DFT results

With HISS, we obtain for monoclinic NaLi3NpO5 in Cm a hole eff. mass (directional harmonic avg.) of 1.822 m_0, a largest local spin magnetic moment μ_spin of 0.936 μ_B and an E_mix (ref. Na4NpO5 and Li4NpO5, both I4/m) of 29.91 meV/atom.
Calculations on a film, in (10-10) orientation, of Y4PdZn2Al (around 7 Å thick, {211} surface in the parent cubic setting, substitutional Sn on the outermost Al sites) with r2SCAN yield a WF of 3.24 eV.
Calculations on monoclinic HfSi (hafnium monosilicide) in C2/c with PBEsol yield a θD^el of 405.1 K.
With r2SCAN+rVV10, we obtain for Hg substituting for Al in Pt2CuAl in P4/mmm (1 in 8) a near-Fermi-level density of states (DOS, window half-width ≈ 0.4 eV) of 0.225 states/eV per atom.